Q: What does r2SCAN+rVV10 give for the (0001) facet of Na2SrMg2Ge2 in R-3m, rhombohedral?
A: The E_surf is 0.32 J m⁻².

Q: What does r2SCAN+rVV10 give for Pb4SnSe5 in I4/m, tetragonal?
A: The K0 is 54 GPa.

Task: estimate the DFT (r2SCAN) result for Ni3InGa2 in P6/mmm, hexagonal.
Answer: K0 137 GPa

Q: What does DFT (r2SCAN) give for the (0 1 0) facet of Gd6Si3B in Amm2, orthorhombic?
A: The E_surf is 1.18 J m⁻².